Simulation summary

Within LAK on r²SCAN geometries, a Zn atom (bonded to 4 O at 1.93 to 2.04 Å) in amorphous InGaZnO4 of low density (5.24 g/cm³) (defect-free, quenched sample 2) (remark: such values missed their lab check; a learned potential made the glass) is found to have a C_Q(⁶⁷Zn) of 17.2 MHz.